- neighborite (sodium magnesium trifluoride), +1.5% (001) biaxial strain: r2SCAN meta-GGA wavenumber of the lowest-lying optical phonon at the Brillouin zone centre (negative if imaginary) 98.44 cm^-1, ⟨ε∞⟩ 1.898, polarization-averaged long-wavelength refractive index 1.377; vs expt.: unstrained NaMgF3 (orthorhombic perovskite (neighborite), Pnma): refractive index 1.364 (at 589 nm)
- wurtzite boron monoarsenide (P63mc), +2.4% (0001) biaxial strain: GGA-PBEsol wavenumber of the lowest-lying optical phonon at the Brillouin zone centre (negative if imaginary) 128.7 cm^-1, ⟨ε∞⟩ 9.883
- Rb3K3Ag2O2 (P-4m2): AM05 wavenumber of the lowest-lying optical phonon at the Brillouin zone centre (negative if imaginary) 36.86 cm^-1
- WSn2 (P6422): MACE-MPA-0 (machine-learned potential) wavenumber of the lowest-lying optical phonon at the Brillouin zone centre (negative if imaginary) 50.97 cm^-1
- Ga2PN (P-4m2): DFT-LDA wavenumber of the lowest-lying optical phonon at the Brillouin zone centre (negative if imaginary) 129.2 cm^-1
- CuGaF4 (R-3m): SevenNet-0 (machine-learned potential) wavenumber of the lowest-lying optical phonon at the Brillouin zone centre (negative if imaginary) -71.18 cm^-1
- MoCoSi (F-43m): GGA-PBEsol wavenumber of the lowest-lying optical phonon at the Brillouin zone centre (negative if imaginary) 274.5 cm^-1
- L10 NiCu (P4/mmm): GGA-PBEsol wavenumber of the lowest-lying optical phonon at the Brillouin zone centre (negative if imaginary) 200.2 cm^-1